Computed values

Ag2 Al1 Br6 Cl2 Ga1 in P1, #1 | r2SCAN | formation energy -1.1 eV per atom
CaScAu4 in P4/mmm | TM (remark: doubtful: it includes the strain energy of another functional's geometry) | formation energy -0.6 eV per atom
Pt1 Pu2 in Pnma, #62 | LDA (remark: doubtful: it includes the strain energy of another functional's geometry) | formation energy -0.5 eV per atom
Ca8RhAg2 in C2/m | HSE06 (remark: doubtful: it includes the strain energy of another functional's geometry) | formation energy -0.2 eV per atom